Calculated properties

formula; case; functional; average distance between the defect C atom and 3 neighboring N atoms [Å]; average distance between the defect O atom and 2 neighboring Si atoms [Å]
beta-Si3N4; carbon–oxygen defect pair (C_Si–O_N), Cs-symmetric defect, net charge +1; RPBE at r2SCAN's lattice; 1.396; 1.653